r2SCAN meta-GGA gives KScTi2O6 (space group P4/mmm, #123) (at 6 GPa) a computed smallest direct gap of 2.324 eV.
DFT-LDA gives C5H10N2O7P2 (space group P-1, #2) (at 4 GPa) a computed smallest direct gap of 4.725 eV.
DFT-LDA predicts that InAl5B2N8 (space group P3m1, #156) has a computed smallest direct gap of 1.184 eV.
HSE06+D3 predicts that C8H10FNO (space group P-1) has a computed smallest direct gap of 4.130 eV.
r2SCAN meta-GGA predicts that SnBi4S7 (space group Cm) (-3% uniaxial strain along [100]) has a computed smallest direct gap of 0.534 eV.
DD-r2SCANH predicts that CH8N4O4S (space group P-1, #2) (at 1 GPa) has a computed smallest direct gap of 9.481 eV.
r2SCANh gives Sb2Ga3As5 (space group Imm2, #44) a computed smallest direct gap of 1.803 eV.
DD-PBE0+SOC gives Te2AsPCl2 (space group Cm, #8) (remark: doubtful: the k-points may have missed a band edge, or a crossing of bands) a computed smallest direct gap of 1.056 eV.